Calculated properties

Crystal & Symmetry & System & Theory & Remark & Result \\
\hline
Sc2Ru4BCSi2 & Amm2 & - & vdW-DF3-opt2 & - & DOS within ~0.2 eV of E$_{F}$ 0.344 states/eV per atom \\
La4NAsSb2 & P2/m & - & DFT-r2SCAN & - & DOS within ~0.2 eV of E$_{F}$ 0.130 states/eV per atom \\
AlAgSc$_{2}$ & Cmcm & - & DFT-PBEsol & - & DOS within ~0.2 eV of E$_{F}$ 0.740 states/eV per atom \\
Ta4CoSi & I422 & -0.8% uniaxial strain along [110] & DFT-PBEsol & - & DOS within ~0.2 eV of E$_{F}$ 0.880 states/eV per atom; energy relative to the unstrained structure 0.918 meV atom⁻¹; σ$_{uniaxial}$ (tensile > 0) -2.497 GPa \\
PdCu$_{4}$La & F$\bar{4}$3m & - & DFT-PBEsol & - & DOS within ~0.2 eV of E$_{F}$ 0.551 states/eV per atom; VRH shear modulus G 45.23 GPa; Young's modulus E in the Hill approximation 121.0 GPa; elastic constant C$_{11}$ 183.7 GPa; elastic constant C$_{12}$ 93.67 GPa; elastic constant C$_{44}$ 45.37 GPa \\
Al$_{4}$CuIr$_{3}$ & P4/mmm & keeping the Co$_{3}$CuAl$_{4}$ lattice & DFT-r2SCAN & - & DOS within ~0.2 eV of E$_{F}$ 0.177 states/eV per atom \\
CuRh2Zn & I-4m2 & on the lattice of IrRh2Zn & DFT (LDA) & - & DOS within ~0.2 eV of E$_{F}$ 1.316 states/eV per atom; average Fermi velocity 1.871 10⁵ m/s; largest local magnetic moment (spin contribution) 0.000 μB \\
FeCoScGe$_{2}$ & I$\bar{4}$m2 & -2.25% biaxial strain parallel to (001) & DFT-HSE06 & - & DOS within ~0.2 eV of E$_{F}$ 0.336 states/eV per atom; energy relative to the unstrained structure 13.19 meV atom⁻¹; mean in-plane normal stress in the tension-positive convention -6.477 GPa \\
ordered In$_{0.25}$Ga$_{0.75}$Sb$_{0.5}$As$_{0.5}$ & P3m1 & - & DFT-r2SCAN & - & DOS within ~0.2 eV of E$_{F}$ 0.025 states/eV per atom \\
TaHf$_{2}$C$_{3}$ & I4/mmm & - & DFT-HSE06 & - & DOS within ~0.2 eV of E$_{F}$ 0.166 states/eV per atom \\
Al$_{2}$C & P$\bar{3}$m1 & keeping the Al$_{2}$B lattice & DFT-PBEsol & - & DOS within ~0.2 eV of E$_{F}$ 0.398 states/eV per atom \\
GeSc$_{2}$STe$_{3}$ & R3m & - & DFT-r2SCAN & - & DOS within ~0.2 eV of E$_{F}$ 0.244 states/eV per atom \\
ZrNbSiC & P63mc & on the lattice of ZrNbAlC & HSEsol+SOC & - & DOS within ~0.2 eV of E$_{F}$ 0.311 states/eV per atom \\
InNiRhSc & F$\bar{4}$3m & - & BLYP & - & DOS within ~0.2 eV of E$_{F}$ 0.813 states/eV per atom; average Fermi velocity 4.018 10⁵ m/s \\
Ga2H2IBr3 & P3m1 & - & r2SCAN+D3(BJ) & - & DOS within ~0.2 eV of E$_{F}$ 0.300 states/eV per atom \\
NbV$_{2}$C$_{2}$ & C2/c & - & HISS & - & DOS within ~0.2 eV of E$_{F}$ 0.296 states/eV per atom \\
Cd$_{3}$Sb$_{2}$ & P$\bar{3}$m1 & - & DFT-PBEsol & - & DOS within ~0.2 eV of E$_{F}$ 0.336 states/eV per atom; VRH shear modulus G 10.99 GPa; Young's modulus E in the Hill approximation 30.73 GPa; elastic constant C$_{11}$ 63.99 GPa; elastic constant C$_{12}$ 52.82 GPa; elastic constant C$_{13}$ 34.80 GPa \\
NiAs-type SnAu & - & +3% axial strain along [1$\bar{1}$00] at fixed cross-section & TM & - & DOS within ~0.2 eV of E$_{F}$ 0.343 states/eV per atom; average Fermi velocity 11.20 10⁵ m/s; energy relative to the unstrained structure 5.629 meV atom⁻¹; σ$_{uniaxial}$ (tensile > 0) 3.423 GPa \\
Pt$_{4}$Ti$_{3}$ & I4/mmm & uniaxially strained by +0.8% along [100] & DFT-r2SCAN & - & DOS within ~0.2 eV of E$_{F}$ 0.704 states/eV per atom; energy relative to the unstrained structure 0.249 meV atom⁻¹; σ$_{uniaxial}$ (tensile > 0) 0.678 GPa \\
AuFe$_{4}$Nb & F$\bar{4}$3m & - & DFT-HSE06 & - & DOS within ~0.2 eV of E$_{F}$ 0.279 states/eV per atom; spin polarization near the Fermi level 2.94 %; largest local magnetic moment (spin contribution) 3.078 μB \\
Ta2Mo2GeSi & P4mm & - & DFT-HSE06 & - & DOS within ~0.2 eV of E$_{F}$ 0.593 states/eV per atom \\
V$_{2}$CGe & P6$_{3}$/mmc & [1$\bar{1}$00], [11$\bar{2}$0] shear strain component = +1.12% & DFT-HSE06 & - & DOS within ~0.2 eV of E$_{F}$ 0.411 states/eV per atom \\
Al$_{3}$NiCo$_{2}$ & P4/mmm & - & vdW-DF3-opt2 & - & DOS within ~0.2 eV of E$_{F}$ 0.580 states/eV per atom \\
PdAlTe4 & C2/m & - & DFT-HSE06 & - & DOS within ~0.2 eV of E$_{F}$ 0.348 states/eV per atom \\
PdPt$_{2}$Si & Fmmm & keeping the Pt$_{2}$PdAl lattice & DFT (LDA) & - & DOS within ~0.2 eV of E$_{F}$ 0.261 states/eV per atom \\
VCaO$_{2}$ & R$\bar{3}$m & - & PBEsol+SOC & not the ground state & DOS within ~0.2 eV of E$_{F}$ 0.707 states/eV per atom; largest local magnetic moment (spin contribution) 2.376 μB; maximum absolute site-resolved orbital moment m$_{orb}$ 0.047 μB \\
NbPd5Zn & P4/mmm & - & LDA (VWN) & - & DOS within ~0.2 eV of E$_{F}$ 0.204 states/eV per atom \\
WHfS$_{2}$Te$_{2}$ & P3m1 & - & optPBE-vdW & - & DOS within ~0.2 eV of E$_{F}$ 0.283 states/eV per atom \\
Al$_{7}$Ni & Fm$\bar{3}$m & keeping the TiAl$_{7}$ lattice & DFT-PBEsol & doubtful: the k-mesh, or the interpolation on it, may be too coarse & DOS within ~0.2 eV of E$_{F}$ 0.489 states/eV per atom \\
WCuAl & Imma & - & DFT-r2SCAN & - & DOS within ~0.2 eV of E$_{F}$ 0.287 states/eV per atom; direction-averaged Drude plasma frequency 3.269 eV; product of resistivity and electron mean free path, averaged over directions 23.20 10⁻¹⁶ Ω m² \\
Pd$_{2}$BaP$_{4}$ & I4/mmm & - & DFT-HSE06 & - & DOS within ~0.2 eV of E$_{F}$ 0.159 states/eV per atom \\
Ta2CdCl6 & C2/m & on the lattice of V2CdCl6 & DFT-PBEsol & - & DOS within ~0.2 eV of E$_{F}$ 0.338 states/eV per atom \\